compound & symmetry & method & result \\
\hline
CoYSi & P4/nmm & r²SCAN & yttrium 4d occupation number per atom 2.2; DOS-weighted average of E − EF over occupied Y 4d states -2.34 eV; cobalt 3d occupation number per atom 7.9; DOS-weighted average of E − EF over occupied Co 3d states -2.17 eV; silicon 3p occupation number per atom 3.1; DOS-weighted average of E − EF over occupied Si 3p states -3.24 eV \\
TiHf₂N₂ & Pnma & r²SCAN & interband imaginary permittivity ε″ at 0.5 eV 54; interband imaginary permittivity ε″ at 0.75 eV 35; interband imaginary permittivity ε″ at 1 eV 31; interband imaginary permittivity ε″ at 1.25 eV 29; interband imaginary permittivity ε″ at 1.5 eV 27; interband imaginary permittivity ε″ at 2 eV 17 \\
Co₉VTa₂ & P4/mmm & r²SCAN & C_abs/V of a small sphere in water (400–700 nm) 6.7 μm²/μm³; C_abs/V of a small sphere in water (700–1350 nm) 2.2 μm²/μm³ \\
C₁₇H₁₉ClN₂O & P1̄ & r2SCAN+rVV10 & E_hull 214 meV per atom; E_coh 4.82 eV per atom; density ρ 1.38 g/cc \\
Zr₄ScTe₈ & R3̄m & r2SCAN+rVV10 & elastic constant C11 98.6 GPa; elastic constant C12 24.3 GPa; elastic constant C13 28.6 GPa; elastic constant C33 74.3 GPa; elastic constant C44 31.8 GPa; elastic constant C14 -10.2 GPa \\
Ga₃CoLu₂ & P3̄m1 & r²SCAN & shear modulus 63.2 GPa; Young's modulus 155 GPa; transverse contraction ratio 0.23; density ρ 9.51 g/cc; hydrostatic bulk modulus 95.3 GPa; universal anisotropy 0.07 \\
Mo(SO4)2 & P-1 & r2SCAN+U+rVV10 & me* at 4° from b 5.0 m_e; effective electron mass at 5° to the a direction 5.5 m_e \\
TaGaSr₄O₈ & Cmmm & r²SCAN & electron m* (∥ b) 0.69 m_e; electron effective mass me* along the a direction 1.3 m_e; conduction-band effective mass along c 3.6 m_e \\
NbNaO₂F₂ & P2₁/c & r²SCAN & average partial charge on sodium by Bader partitioning 0.91 e; average partial charge on niobium by Bader partitioning 2.96 e; average partial charge on oxygen by Bader partitioning -1.16 e; average partial charge on fluorine by Bader partitioning -0.77 e \\
Cu6AuGe2 & P-62m & r²SCAN & CIELAB lightness L* 84; CIELAB red-green coordinate a* 1; b* value 2; CIELAB chroma C* 2 \\
rubidium trimolybdate & C2/c & r²SCAN & average partial charge on rubidium by Bader partitioning 0.91 e; average partial charge on molybdenum by Bader partitioning 2.75 e; average partial charge on oxygen by Bader partitioning -1.01 e \\
YbRu2O6 & P-31m & r²SCAN & ytterbium 5d occupation number per atom 1.0; occupied Yb 5d band centre relative to the VBM -4.54 eV; ytterbium 4f occupation number per atom 13.2; occupied Yb 4f band centre relative to the VBM -1.59 eV; ruthenium 4d occupation number per atom 5.7; occupied Ru 4d band centre relative to the VBM -4.30 eV \\